First-principles data

a free-standing (110) film of 4 cation layers cut from rutile (P42/mnm) TiO2, 2×1 cell, with 2 NH3 taken up on each face per 38 Å² cell; r²SCAN+rVV10 (remark: not checked against measurements); surface stress component parallel to the 5.90 Å lattice vector (positive = tensile): 0.05 N/m; tension-positive surface stress at right angles to the cell's 5.90 Å side: 0.87 N/m; absolute in-plane shear surface stress parallel to the 5.90 Å cell edge: 0.01 N/m